formula  system  functional  remark  result
WSe2 (bottom)/MoSSe (top) bilayer with stacking sequence AbA CbC and Se-Mo-S planes in ascending order  sites lettered from the bottom, anions in capitals, strained to a common lattice  optB86b-vdW  not checked against measurements; sensitive to the choice of valence shells  energy relative to AbA BaB stacking 26.40 meV per unit cell; interlayer spacing between the facing atomic planes 3.326 Å
bilayer of WSSe (S-W-Se from the bottom) on MoSSe (Se-Mo-S from the bottom) midway between AbA BaB and AbA CbC stacking  sites lettered from the bottom, anions in capitals, strained to a common lattice  LDA  not checked against measurements  energy relative to AbA BaB stacking 23.76 meV per unit cell; interlayer spacing between the facing atomic planes 3.048 Å; electrostatic potential step (vacuum above minus below) 19.4 mV
bilayer of WSSe (S-W-Se from the bottom) on WSSe (Se-W-S from the bottom) in AbA AcA stacking  sites lettered from the bottom, anions in capitals  r2SCAN+rVV10  not checked against measurements  energy relative to AbA BaB stacking 69.95 meV per unit cell; interlayer spacing between the facing atomic planes 3.689 Å
antiparallel bilayer of WS2 in AbA CbC stacking  sites lettered from the bottom, anions in capitals  rev-vdW-DF2  not checked against measurements; sensitive to the choice of valence shells  energy relative to AbA BaB stacking 19.07 meV per unit cell; interlayer spacing between the facing atomic planes 3.132 Å